First-principles data

crystal; system; functional; remark; ¹⁷O C_Q [MHz]
InGaZnO4 quenched into the amorphous state at 3 K ps⁻¹; O atom (bonded to 1 In, 1 Ga and 1 Zn at 1.85 to 2.22 Å), no defects, quench #5; HSE06 on r2SCAN geometries; "such values missed their lab check; a learned potential made the glass"; 3.82